Simulation summary

When a Zn atom (bonded to 4 O; 2.68 Å from the defect) (the lower in shift of 2 such) at interstitial H (charge +1; as a hydroxyl; nearest metals Zn at 2.5 Å, Zn at 2.5 Å, Zn at 2.5 Å, Zn at 2.6 Å and Zn at 2.7 Å) in amorphous In-Zn oxide (In:Zn = 1:3) is calculated with r2SCAN meta-GGA (remark: not checked against measurements; a learned potential made the glass; without the cell's charged background, about 0.2 eV higher per unit of positive charge; with the core hole its sign may differ), the initial-state contribution to the Zn 1s binding energy shift from the average over Zn atoms in the defect-free film is -0.17 eV and the initial-state contribution to the Zn 1s binding energy shift, referenced to the same atom with no defect present is -0.15 eV.
We ran r²SCAN-D4/SMD//B3LYP-D4 with no outer waters on the aqueous conversion of [Cu(C3H4N2)2]⁺ (linear, singlet, ligand bound by 2 ring N, protonated at ring N ×2) to [Cu(C3H4N2)2(H2O)]⁺ (T-shaped, singlet, ligand bound by 2 ring N, protonated at ring N ×2) (balanced by liquid water; ligand, in any protonation state: pyrazole) (remark: not checked against measurements) and found that its standard Gibbs free energy change at 25 °C is 5.2 kJ mol⁻¹.
We ran optB88-vdW//r²SCAN+rVV10 on bis(cyclopentadienyl)dimethylhafnium adsorbed on a full inhibitor layer of (dimethylamino)trimethylsilane (bound by SiMe3(NMe2) → SiC5H14N* + ½ H2; 2.0 per nm²) on bare W(110) slab (supercell area of 1.48 nm²) (remark: not checked against measurements) and found that its non-dissociative adsorption energy (negative if bound) is -0.82 eV.
When a Ga atom (with a share of the trapped electrons; neighbours O at 1.88, 1.90 and 1.94 Å; nearest metal Ga at 2.51 Å; 1.44 Å from the defect) at an O vacancy (charge 0; the missing O was bonded to 1 In and 3 Ga; nearest metals Ga at 1.4 Å, Ga at 1.5 Å, Ga at 2.4 Å, In at 2.4 Å and Ga at 3.2 Å) in amorphous In-Ga-Zn oxide (In:Ga:Zn = 1:3:2) is calculated with r2SCAN meta-GGA (remark: such values missed their lab check; a learned potential made the glass), the ⁷¹Ga quadrupole coupling C_Q (eQV_zz/h) is 20.8 MHz and the asymmetry parameter η of the electric field gradient tensor is 0.06.
When C on Si's site next to a vacancy of Si in diamond cubic Si (Fd-3m) (charge -1, spin 1/2, about Cs symmetry, nucleus: Si with 4 Si at 2.35 to 2.36 Å, 3.81 Å from the atom with the most spin, mean of 2 alike) is calculated with PBEsol on HSE06 geometries (remark: the isotropic part lacks core polarization), the isotropic ²⁹Si hyperfine parameter A_iso is -29.5 MHz and the anisotropic part b of the silicon-29 hyperfine interaction (where A∥ = a + 2b) is -4.32 MHz.
We ran r²SCAN+rVV10 on Mn-doped Ru(0001) with 0.25 ML Mn substituted in the surface layer (remark: the added element's arrangement is assumed) and found that its workfunction is 4.9 eV.
When an isolated neutral In–Hf atom pair (lowest potential curve found, separated-atom asymptote set to zero) is calculated with scalar-relativistic Hartree-Fock (remark: not checked against measurements; lacks spin-orbit coupling, which matters here), the interaction energy at a separation of 1.1 Å is 172.5 eV, the interaction energy at a separation of 1.2 Å is 114.4 eV, the interaction energy at a separation of 1.3 Å is 77.01 eV, the interaction energy at a separation of 1.4 Å is 52.54 eV, the interaction energy at a separation of 1.5 Å is 36.32 eV and the interaction energy at a separation of 1.6 Å is 25.43 eV.
We ran ωB97M-V/C-PCM//B3LYP-D4 on aqueous-phase scission of the silicon–oxygen bond in Si(OSiH₃)₃-OH (a molecular model for SiO₂) by the H₂F₃⁻ ion (3 additional explicit H₂O, etchant at 1 mol L⁻¹, associative reaction path) (remark: this method missed its lab check) and found that its ΔG‡ at 25 °C (maximum rise in G from the reactants or any prior minimum) is 59.0 kJ mol⁻¹ and its log10 k (Eyring, per bond, k in s⁻¹, 25 °C, 1 M etchant) is 2.5.
We ran r2SCAN meta-GGA on interstitial F in amorphous In-Zn oxide (In:Zn = 2:1) (charge -1, as a fluoride ion, with F bonded to In at 2.13 Å, In at 2.23 Å, In at 2.44 Å) (remark: a learned potential made the glass) and found that its ω_max of the defect (harmonic, host fixed) is 410 cm⁻¹ and its atoms-in-molecules (AIM) charge on that fluorine atom is -0.80 e.
When near-interfacial V_O defect with one Se atom added, a-Al₂O₃ on a-InGaZnO₄ (0.6 Å from interface 1 on the amorphous Al₂O₃ side) is calculated with r2SCAN meta-GGA (remark: one site in one model; the passivant doesn't stay bonded at the defect; includes a wider rearrangement of the stack; its depth differs with its charge; the same calculation in HSE06 missed its lab check), the thermodynamic transition level ε(+4/+2) relative to the valence band maximum of amorphous InGaZnO₄ is 0.79 eV.
When an O atom (of a hydroxyl; neighbours Zn at 2.04 Å (which has 4 O), In at 2.21 Å (6 O), In at 2.25 Å (6 O); H at 1.008 Å; 1.01 Å from the defect) at interstitial H (charge +1; as a hydroxyl; nearest metals In at 2.3 Å, Zn at 2.5 Å, In at 2.6 Å, In at 2.6 Å and In at 2.9 Å) in non-crystalline In-Zn oxide of metal composition In:Zn = 1:1 is calculated with r²SCAN with half a core hole (remark: such values missed their lab check; a learned potential made the glass), the defect-induced shift of the same atom's O K-edge onset is 1.90 eV and the shift of the intensity-weighted mean energy of the O K-edge absorption vs. the same atom with the defect absent is 1.28 eV.
When an O atom (bonded to 4 In; 3.42 Å from the defect) at an O vacancy holding one H (charge -1; as H on metal; the missing O was bonded to 3 In; nearest metals In at 1.8 Å, In at 1.9 Å, In at 2.2 Å, In at 3.5 Å and In at 3.5 Å) in a-In₂O₃ is calculated with r2SCAN meta-GGA (remark: such values missed their lab check; a learned potential made the glass; it may ionize in a larger cell; metals trap two of the electrons, and in HSE06 such forms are almost never as stable as charge +1), the ¹⁷O quadrupolar coupling constant C_Q is 1.52 MHz and the asymmetry parameter η of the electric field gradient tensor is 0.56.
We ran TASK on r²SCAN geometries on 3C-SiC (F-43m) with In on 6.25% of the Si sites (3.0×10²¹ cm⁻³) (periodic array of neutral dopants, at the undoped r2SCAN lattice, no spin-orbit coupling) (remark: the same calculation in HSE06 missed its lab check) and found that its optical effective mass of the undoped host at the same hole concentration in the rigid-band approximation is 0.698 mₑ and its unscreened plasma energy of the undoped host in the rigid-band approximation at the same hole concentration is 2.44 eV.
We ran r²SCAN-D4//ωB97X-D3(BJ) (ωB97X-V for some structures) on an intermediate complex in the gas-phase oxidative addition reaction of Ru(C₆H₆) with H₂ yielding RuH₂(C₆H₆) (triplet electronic state, with both the bonds the reaction breaks and those it forms) (remark: not checked against measurements) and found that its enthalpy at 298 K with respect to the infinitely separated reactants is -98.9 kJ mol⁻¹.
We ran r²SCAN+rVV10 on the etch step (*O)Si(CH3)3 + HCl(g) → *OH + SiCl(CH3)3(g) (HCl breaking the last Si-O back bond) on α-cristobalite SiO2(101) with 4.9 single silanols per nm² (1.63 nm² cell) (remark: charges from the smooth valence density) and found that its net Bader charge on the O atom involved in the reaction at the transition state is -1.51 e, its net Bader charge on the Si atom involved in the reaction at the transition state is 2.72 e, its net Bader charge on the Cl atom involved in the reaction at the transition state is -0.72 e and its net Bader charge on the H atom involved in the reaction at the transition state is 0.69 e.
When thermal ALD of Al3Ta on Al-terminated Al3Ta(110) from Ta(N(CH3)2)5, then AlH3(N(CH3)3) (doses: 10 Pa for 2 s then 100 Pa for 10 s, with 5 s purges) is calculated with a mean-field microkinetic model on optB88-vdW//rev-vdW-DF2 (worse than guessing on published processes) (remark: this model missed its lab check; the model has no sink for the precursor's carbon, so any that stays limits growth; saturation is unsure, as dense layers rebuild the surface; the cycles deposit an excess of the co-reactant's metal, off the film's composition, with solid AlN favoured; the co-reactant alone keeps depositing its own metal), the net Al deposition per ALD cycle at 200 °C is 280 atoms/nm², the net Ta deposition per ALD cycle at 200 °C is 0.16 atoms/nm², the net Al deposition per ALD cycle at 300 °C is 21000 atoms/nm² and the net Ta deposition per ALD cycle at 300 °C is 0.16 atoms/nm².
We ran PBE0-D3(BJ)//ωB97X-D3(BJ) on dissociative electron attachment to gas-phase W(C₆H₆)(CO)₂ producing W(CO)₂⁻ and C₆H₆ (remark: not checked against measurements) and found that its reaction threshold energy from thermochemistry at 0 K is 1.90 eV.
When the elementary step *AlF → *Al + *F on Mo(110) is calculated with harmonic transition-state theory on optB88-vdW//rev-vdW-DF2 (remark: the same calculation in rev-vdW-DF2 missed its lab check on barriers), the log10 kf(200 °C) in s⁻¹ is 0.6, the log10 kf(300 °C) in s⁻¹ is 2.7, the log10 kf(400 °C) in s⁻¹ is 4.1, the log10 of the reverse rate coefficient in s⁻¹ per surface site at 300 °C, for unit coverages of the reacting species is 9.0 and the log10 of the reactive sticking probability at 300 °C is 0.0.
We ran HSE06-D3(BJ)//r²SCAN+rVV10 with a ωB97M-V cluster correction on the etch step (*N)ZrF3 + HF(g) → *NH + ZrF4(g) (HF breaking the last Zr-N back bond; once the site has reacted with 2 HF; Zr in place of the reacting Si atom; the site also has a dative bond to *NH2) on β-Si₃N₄(0001) with a mixed termination of 6.0 NH₂ nm⁻² and 6.0 NH nm⁻² (in-plane cell area of 1.50 nm²) (remark: r2SCAN+rVV10 missed its lab check on barriers; a lower adsorbed state, with the proton already passed, may exist) and found that its reaction barrier measured from the adsorbed initial state is 1.02 eV.
When the reaction Ru(EtCp)(dmpd) → Ru(EtCp)* + dmpd* (Ru(EtCp)(dmpd) = (2,4-dimethylpentadienyl)(ethylcyclopentadienyl)ruthenium) at a full inhibitor layer of acetylacetone (enol) (bound by Hacac → C5H7O2* + ½ H2; 3.4 per nm²), less one molecule per cell, on bare TiN(100) (1.78 nm² cell, gas at 10 Pa) is calculated with transition-state theory on optB88-vdW//r²SCAN+rVV10 (remark: not checked against measurements; from a constrained structure, not a true saddle; its electronic state is in doubt; with estimated vibrations), the Arrhenius Ea of the reaction from the adsorbed state at 250 °C is 5.00 eV and the log10 of the rate constant from the adsorbed state in s⁻¹ at 250 °C is -34.6.
We ran PBEsol at r²SCAN's lattice on an interstitial C atom (Cᵢ) in baddeleyite-type hafnium oxide (C1-symmetric defect with net charge +1) and found that its average distance between the defect C atom and 2 neighboring O atoms is 1.417 Å.
We ran rev-vdW-DF2 on Ti(CH3CH(CH3)O)2 adsorbed on Si-terminated C49-TiSi2(021) (axes a < c < b) (remark: the surface itself rearranges) and found that its net charge of the adsorbed species by Bader analysis is 0.44 e, its work function shift on adsorption at 1 adsorbate per 1.36 nm² is -0.91 eV and its highest adsorbate normal-mode frequency (harmonic approximation) is 3020 cm⁻¹.
When I_ad on TiAl(110) (γ phase, Al-terminated) is calculated with r²SCAN+rVV10//rev-vdW-DF2 (remark: the same calculation in rev-vdW-DF2 missed its lab check on binding energies; the slab's lower magnetic state isn't used), the adsorption free energy in the harmonic approximation at 200 °C and 10 Pa is -1.62 eV, the adsorption free energy in the harmonic approximation at 300 °C and 10 Pa is -1.42 eV and the adsorption free energy in the harmonic approximation at 400 °C and 10 Pa is -1.22 eV.
When an interstitial H atom (Hᵢ) in zinc-blende gallium antimonide (F4̄3m) is calculated with DD-RSH-CAM, the shortest H–Sb bond length, q = +1 is 1.78 Å and the shortest H–Ga bond length, q = -1 is 1.65 Å.